DFT results

crystal  case  theory  remark  result
unmodified molybdenum (110)  ordered monolayer of the alkyne C20H38 (R-C≡CH → RCC* + ½ H2, R = octadecyl)  rev-vdW-DF2  this kind of calculation missed its lab check  grafting density σ with minimum energy per molecule (σ = 3.58, 4.09 or 4.77) 3.58 molecules/nm²
Ga2O3 in the amorphous phase  O atom (bonded to 3 Ga; 2.43 Å from the defect) at an O vacancy holding two H (charge 0; as two H on metals; the missing O was bonded to 4 Ga; nearest metals Ga at 1.8 Å, Ga at 2.1 Å, Ga at 2.2 Å, Ga at 2.3 Å and Ga at 3.2 Å)  LAK on r2SCAN geometries  such values missed their lab check; a learned potential made the glass  ¹⁷O quadrupolar coupling constant C_Q 7.13 MHz
acac loss from adsorbed SiClOC(CH3)(CHC(CH3)(O)), giving acac* + SiCl*, on Co/Si-terminated CoSi(100)  acac: acetylacetonate  harmonic transition-state theory on optB88-vdW//rev-vdW-DF2  the same calculation in rev-vdW-DF2 missed its lab check on barriers; the saddle has no imaginary mode on a rigid slab  log₁₀ of the forward rate constant kf (s⁻¹) at 200 °C 6.5; log₁₀ of the forward rate constant kf (s⁻¹) at 300 °C 7.7; log₁₀ of the forward rate constant kf (s⁻¹) at 400 °C 8.5; log10 kb (s⁻¹ per site, unit coverages) at 300 °C 9.8
V_O defect in the interface region of a-Al2O3 on a-In3GaZn2O8  a-In3GaZn2O8 side of interface 1, d = 0.4 Å  TASK  one site in one model; a metastable level in HSE06; the glass itself may hold the carrier; the same calculation in HSE06 missed its lab check  +1/0 CTL referenced to the VBM of amorphous In3GaZn2O8 1.30 eV
CN* → C* + N* on Al/Rh-terminated RhAl(110)  -  RPBE//rev-vdW-DF2  not checked against measurements  ΔE of reaction with adsorbates at infinite separation 1.95 eV
initially unpassivated, dimerized germanium (100) in the buckled p(2×2) structure, after adsorbing 3.1 bromine atoms per nm²  reaction 1/2 Br2(g) → Br(surface), 1.28 nm² surface cell  HSE06//r2SCAN+rVV10  r2SCAN+rVV10 missed its lab check on metals  mean ΔE_rxn from zero up to this coverage -1.82 eV; mean energy of reaction for raising the coverage from 1.6 per nm² to this value -1.80 eV
InGaZnO4 in the amorphous phase  In atom (bonded to 6 O; 2.97 Å from the defect) at interstitial H (charge -1; as H on metal; nearest metals Ga at 1.6 Å, Zn at 1.8 Å, Ga at 2.9 Å, In at 3.0 Å and Ga at 3.2 Å)  r²SCAN  not checked against measurements; a learned potential made the glass; usually not the lowest form at this charge; without the cell's charged background, about 0.2 eV higher per unit of positive charge; with the core hole its sign may differ  initial-state ΔBE(In 1s) vs. the In mean in the defect-free film -0.28 eV; In 1s BE shift (initial state only, same atom, defective minus pristine) 0.03 eV
reaction acac* → CH3CCHC(CH3)O* + O* on Al-terminated θ-CuAl2(001)  acac: acetylacetonate  harmonic transition-state theory on RPBE//rev-vdW-DF2  -  log10 kb (s⁻¹ per site, unit coverages) at 300 °C 0.8
fcc Cu(111) / 7 atomic planes of Ta-terminated WC-type TaN(0001) / fcc Cu(111) junction  stack listed bottom to top, 4:3:4 surface unit cells, maximum strain 0.4%, twist between close-packed rows of successive crystals 30° then 30°, leads twinned  PBEsol + Landauer transport  the same calculation in r2SCAN missed its lab check on sharp joins of pure metals; an idealized interface; tunneling, so only an order of magnitude  resistance-area product 101 fΩ m²; average electron reflection coefficient 99.1 %; conductance per area from the Landauer formula 0.009823 ×10¹⁵ S/m²
α-alumina  Ce dopant on an Al site (CeAl), defects of charge +1 at 1×10²⁰ cm⁻³, no scattering by free electrons or holes, mean over crystal directions  r2SCAN + T-matrix and Boltzmann transport  this method missed its lab check on dopants that give free carriers; may not be converged in the phonon mesh  lattice thermal conductivity at room temperature with defect scattering from the mass difference only 29.2 W m⁻¹ K⁻¹
amorphous InGaZnO_x (In/Ga/Zn molar ratio 1/3/6)  O atom (bonded to 2 In, 1 Ga and 1 Zn; 3.26 Å from the defect) at an O vacancy (charge +2; the missing O was bonded to 1 In, 2 Ga and 1 Zn; nearest metals Zn at 2.3 Å, In at 2.6 Å, Ga at 2.8 Å, Ga at 2.9 Å and Ga at 3.1 Å)  r²SCAN  such values missed their lab check; a learned potential made the glass; the sign means little, as η is near 1  ¹⁷O quadrupolar coupling constant C_Q -3.36 MHz; EFG asymmetry parameter η 0.94
amorphous In-Ga-Zn oxide (In:Ga:Zn = 2:1:3)  Ga atom (neighbours O at 1.81, 1.86, 2.09 and 2.10 Å; nearest metal Zn at 2.92 Å; 1.85 Å from the defect) with the most spin in its sphere at an O vacancy (charge +1; the missing O was bonded to 2 In, 1 Ga and 1 Zn; nearest metals Ga at 1.8 Å, In at 2.3 Å, In at 2.4 Å, Zn at 2.5 Å and Ga at 3.2 Å)  HSE06 on r2SCAN geometries  not checked against measurements; a learned potential made the glass; it may ionize in a larger cell; this method's Ga and In couplings were 30 to 70% too small in two measured radicals; the isotropic part lacks core polarization; this form is never the stable one in HSE06  isotropic component of the ⁶⁹Ga hyperfine coupling tensor 1087 MHz; ⁶⁹Ga principal HFCC (smallest in magnitude) 1048 MHz; principal ⁶⁹Ga hyperfine coupling constant of intermediate magnitude 1051 MHz; ⁶⁹Ga hyperfine principal value (largest in magnitude) 1163 MHz